Computed values

Compound & Symmetry & Case & Method & Remark & Result & lab value \\
\hline
monoclinic Ga$_2$S$_5$ & C2/m, No. 12 & - & r2SCAN+rVV10 & - & shear modulus 17 GPa; Young's modulus 41 GPa & - \\
(0 0 1)-oriented tetragonal Bi$_2$SnPd$_6$ surface & I4mm, No. 107 & - & RPA, on RPBE's structures & - & adsorption energy of OH in the RPA 0.99 eV; adsorption energy of O in the RPA 2.03 eV; adsorption energy of O less that of OH in the RPA 1.04 eV & - \\
monoclinic Co$_7$MgB$_{16}$O$_{32}$ & C2, No. 5 & - & r2SCAN+U & - & volume 7.9 Å³ per atom & - \\
pseudobrookite-type cobalt dititanate & - & - & r2SCAN+U & - & energy of a vacancy of O in a face 4.90 eV & - \\
triclinic LaBN$_2$ & P-1, No. 2 & - & r2SCAN & - & formation energy -1.56 eV per atom & - \\
hexagonal Sc$_2$AsSe & P6$_3$/mmc, No. 194 & - & PBEsol & - & shear modulus 58 GPa; Young's modulus 144 GPa & - \\
monoclinic Ti$_3$FeRbO$_8$ & Cm, No. 8 & - & r2SCAN+U & - & bulk modulus 144 GPa & - \\
AuCu3-type Sn$_3$U & - & - & r2SCAN & - & formation energy -0.25 eV per atom & formation enthalpy -96.6 kJ/mol (298 K) \\
triclinic Fe$_3$Mg$_4$CaP$_{16}$O$_{48}$ & P-1, No. 2 & - & r2SCAN+U & the magnetic order is undecided & largest atomic moment 3.49 μB; magnetisation 0.05 T; lead of parallel spins over the best other order -1 meV per magnetic atom & - \\
orthorhombic NiNbGe & Pnma, No. 62 & - & r2SCAN & - & net magnetic moment 0.00 μB per atom & - \\
cubic MgS (magnesium sulfide) & F-43m, No. 216 & - & r2SCAN+rVV10 & - & shear modulus 21 GPa; Young's modulus 56 GPa & - \\
monoclinic ordered GeTe$_{0.75}$Se$_{0.25}$ & P2/c, No. 13 & - & r2SCAN+rVV10 & - & formation energy -0.05 eV per atom & - \\
Mg36C & P-3m1 & no spin & r2SCAN & - & density 1.82 g/cm³; cohesive energy 1.84 eV/atom; states at Fermi level 0.365 per eV per atom & - \\
trigonal GaLaTeO$_6$ & P-31c, No. 163 & - & r2SCAN+rVV10 & - & depth of the self-trapped hole's level 1.99 eV; hole self-trapping energy 0.711 eV & - \\
rhombohedral Hf$_5$Al$_2$N$_3$ & R-3m, No. 166 & - & r2SCAN+rVV10 & - & shear modulus 134 GPa; Young's modulus 323 GPa & - \\
CaAl2O4 & P21 & - & r2SCAN & - & electronic permittivity 2.77; lowest optical vibration at Γ 90 cm⁻¹; highest vibration at Γ, with the longitudinal shift 941 cm⁻¹ & - \\
rhombohedral HgSbAs & R3m, No. 160 & - & r2SCAN+rVV10 & with most of the surface rearranged & elongation of the equilibrium shape 1; flatness of the equilibrium shape 1.647; share of the equilibrium shape on its main form of face 34 %; mean surface energy of the equilibrium shape 0.34 J/m²; formation energy of a 5 nm particle 0.150 eV per atom & - \\
hexagonal Ir$_2$Ba & P6/mmm, No. 191 & - & r2SCAN & - & spin polarisation of the current, negative for the minority spin 0.00 % & - \\
tetragonal SnCdSb$_2$ & I-42d, No. 122 & Ag interstitial ($\mathrm{Ag_{i}}$) & the study of a defect (r2SCAN+rVV10, against HSE06's band edges) & - & defect's formation energy in mid-gap, under the growth that favours it 0.80 eV; interstitial's formation energy in mid-gap, from its element 0.79 eV & - \\
(10-14)-oriented rhombohedral NbZrC$_2$ surface & R-3m, No. 166 & - & r2SCAN+rVV10 & - & surface energy 1.88 J/m² & - \\
Nb2IrAl3 & P63/mmc & - & r2SCAN & - & formation energy -0.70 eV per atom & - \\
CuMg26Se27 & Fm-3m & - & B3LYP & - & volume 21.0 Å³ per atom & - \\
IrOsSb4C6O6F26 & P1 & - & HSE06 & - & theoretical least direct gap 2.04 eV & - \\
TbSe2 & P4/nmm & - & r2SCAN & - & formation energy -1.82 eV per atom & - \\
monoclinic Al$_2$S$_3$ (aluminum sulfide) & Cc, No. 9 & - & HSE06 & - & theoretical least direct gap 4.08 eV & Al2S3 (P61): band gap 4.1 eV \\
tetragonal Pt$_8$Cr & I4/mmm, No. 139 & - & r2SCAN & - & largest atomic moment 2.92 μB; magnetisation 0.20 T; size of the spin polarisation at Fermi level 37 %; lead of parallel spins over the best other order 37 meV per magnetic atom & - \\
triclinic Nb$_8$Co$_8$BeSr$_{15}$O$_{48}$ & P1, No. 1 & - & r2SCAN+U & - & theoretical band gap 2.21 eV & - \\
monoclinic Ba$_2$KI$_5$ & P2$_1$/c, No. 14 & - & r2SCAN+U ΔSCF, scaled to measurement & - & estimated energy of Ce³⁺'s lowest 4f-5d absorption 3.24 eV & - \\
monoclinic CsSbCl$_4$ & C2/m, No. 12 & - & vdW-DF3-opt2 & - & density 3.65 g/cm³; energy above competing phases 9 meV/atom & - \\
(0 1 5)-oriented orthorhombic PdIr$_2$ surface & Immm, No. 71 & - & r2SCAN & - & work function 5.27 eV & - \\
tetragonal Al$_7$AgSr$_2$ & P4mm, No. 99 & - & r2SCAN, from the Fermi surface & - & mean plasma frequency 3.97 eV & - \\
RbCuTe2 & P21/c & - & r2SCAN+rVV10 & - & shear modulus 11 GPa; Young's modulus 29 GPa & - \\